We ran PBEsol on the (100) surface of La3NOS2 in C2/m (7.8 Å film) and found that its ionization energy is 3.52 eV.